Simulation summary

1. Th3Ir2Ge4 (space group C2/m): r2SCAN bare intraband plasma frequency ħω_p 2.38 eV, smallest principal Drude plasma energy ħω_p 2.14 eV, lowest plasmon energy ħω_pl 15.28 eV, opaque-surface solar absorptance α_sol 49 %, visible light transmittance of a 10 nm film 26 %, hyperbolic spectral bandwidth Δ(ħω) 0.00 eV
2. AlPtGe (space group F4̄3m, no. 216): r2SCAN bare intraband plasma frequency ħω_p 6.89 eV, lowest plasmon energy ħω_pl 16.94 eV, plasmonic FOM (−Re ε/Im ε) at 633 nm 0.54, opaque-surface solar absorptance α_sol 37 %, visible light transmittance of a 10 nm film 45 %, mean imaginary part of the interband dielectric function from 800 to 2500 nm 14
3. In₃La₂Ca (space group P3̄m1, no. 164): r2SCAN bare intraband plasma frequency ħω_p 3.21 eV, smallest principal Drude plasma energy ħω_p 3.16 eV, lowest plasmon energy ħω_pl 10.20 eV, plasmonic FOM (−Re ε/Im ε) at 633 nm 0.18, opaque-surface solar absorptance α_sol 39 %, visible light transmittance of a 10 nm film 21 %
4. GaCuPdRh (space group F4̄3m, no. 216): r2SCAN bare intraband plasma frequency ħω_p 5.28 eV, lowest plasmon energy ħω_pl 14.22 eV, plasmonic FOM (−Re ε/Im ε) at 633 nm 0.01, opaque-surface solar absorptance α_sol 42 %, visible light transmittance of a 10 nm film 24 %, mean imaginary part of the interband dielectric function from 800 to 2500 nm 24